First-principles data

When a W_i center in m-hafnium dioxide (charge -3, spin 1/2, about C1 symmetry, nucleus: O with 4 Hf at 2.18 to 2.29 Å and 1 W at 2.23 Å, 2.23 Å from the atom with the most spin) is calculated with HSE06 (remark: this charge is never the stable one), the p contribution to the site's PAW-sphere spin magnetisation is 0.016 electrons.
When gaseous SeO2 (name: selenium dioxide) is calculated with binary-encounter-Bethe (BEB) theory on Hartree-Fock orbitals with an ωB97M-V threshold (remark: not checked against measurements), the total electron ionization (EI) cross-section maximum is 5.82 Å² and the incident electron energy at maximum ionization cross section is 90 eV.
When the gas-phase dissociative electron attachment e⁻ + IrO(OH) → Ir(OH)⁻ + O is calculated with PBE0-D3(BJ)//ωB97X-D3(BJ) (remark: not checked against measurements; a ground state's spin is unsure), the thermochemical threshold Eth(0 K) is 4.43 eV.
When an O atom (bonded to 2 In and 1 Zn at 1.97 to 2.13 Å) in low-density a-InGaZnO4 model with ρ = 5.24 g·cm⁻³ (quenched sample no. 7, free of defects) is calculated with HSE06 on r2SCAN geometries (remark: such values missed their lab check; a learned potential made the glass), the ¹⁷O quadrupolar coupling constant C_Q is 4.56 MHz.
We ran transition-state theory on r2SCAN+rVV10 on the reaction O-H* + MoCl5 → O-MoCl4* + HCl at a full inhibitor layer of acetylacetone (enol) (bound by Hacac + OH* → C5H7O2* + H2O; 3.6 per nm²), less one molecule per cell, on amorphous Al2O3 with 7.2 OH per nm² (1.11 nm² cell, gas at 10 Pa) (remark: not checked against measurements; from a constrained structure, not a true saddle; one patch of a glass that a learned potential made; the slab has a lower form; the top may be a constrained point on the way into the layer; with estimated vibrations) and found that its Arrhenius Ea of the reaction from the adsorbed state at 400 °C is 0.41 eV, its log10 A (s⁻¹), reaction from the adsorbed state, 400 °C is 10.3, its log10 of the first-order rate constant for reaction of the adsorbed species, in s⁻¹, at 400 °C is 7.3 and its log10 of the reaction probability per impingement at T = 400 °C is -4.8.
When a surface W atom (bonded to H and 10 W, and to Cl of the adsorbate; level with the adsorbate-free surface's top heavy atom) beside reacted HCl (split into Cl (on W) and H (on W)) on bare W(110) slab (adsorbed at an areal density of 0.88/nm²) is calculated with RPBE ΔSCF on r2SCAN+rVV10 geometries (remark: its lab check passed, but had no case like this; other products may be lower), the W 4f7/2 BE (vs. EF, one-point calibration to experiment) is 31.32 eV and the ΔEB(W 4f7/2) relative to the substrate line is -0.07 eV.
When the reaction SiH2(g) + CH3* → CH2(SiH3)* (insertion in a surface bond) at a surface Si atom on otherwise H-terminated 4H-SiC(0001) (neighbouring Si site occupied by H, cell area 0.98 nm²) is calculated with ωB97M-V//r2SCAN+rVV10 with a CCSD(T) cluster correction (remark: not checked against measurements; a structure isn't fully relaxed), the adsorption energy before reaction, E(adsorbed) − E(separated) is -0.23 eV and the energy of the product relative to the separated reactants is -2.34 eV.
We ran RPBE//rev-vdW-DF2 on C54-TiSi2(111), Si-terminated: cyclo[CH(SiH3)CHCHCHCH]* → cyclo[CH(SiH2)CHCHCHCH]* + H* (remark: the reactant is unbound in this method, so this means little) and found that its reaction barrier measured from the adsorbed reactant is 0.18 eV.
When the reaction As (adatom) + Ge (top layer) → As (top layer) + Ge (adatom) (an adatom's exchange into the top layer) on clean Si(001)-2x1, Ge top layer (lateral cell area of 2.36 nm²) is calculated with RPBE//r2SCAN+rVV10 (remark: not checked against measurements), the net energy change on reaction, ΔE is -0.32 eV and the ΔEr to the product at the lowest-energy site found is -0.40 eV.
We ran ωB97M-V//ωB97X-D3(BJ) on O⁻ formation from gaseous PO(OH) by electron-induced ion-pair dissociation, leaving P(OH)⁺ (remark: not checked against measurements) and found that its thermochemical threshold Eth(0 K) is 14.02 eV.
When ZnO (P63mc) with Y on 2.78% of the Zn sites (1.2×10²¹ cm⁻³) (periodic array of neutral dopants, at the undoped r2SCAN lattice, no spin-orbit coupling) is calculated with HSE06 on r2SCAN geometries (remark: not checked against measurements), the number of conduction-band electrons per donor is 1 and the calculated forbidden energy gap of the dopant-free host is 2.514 eV.
When the etch step HF(g) → F (on 1 Ti) + H (on 1 O) (HF splitting its H-F bond, starting over Ti and O) on bare anatase TiO2(101) (1.16 nm² cell) is calculated with transition-state theory on RPBE//r2SCAN+rVV10 (remark: not checked against measurements), the log10 of the rate in s⁻¹ at which a free site reacts over the barrier with the gas at 1 Torr, 600 °C is 2.8, the lg(k/s⁻¹) at 25 °C, reactant already adsorbed is 10.7 and the lg(k/s⁻¹) at 250 °C, reactant already adsorbed is 11.4.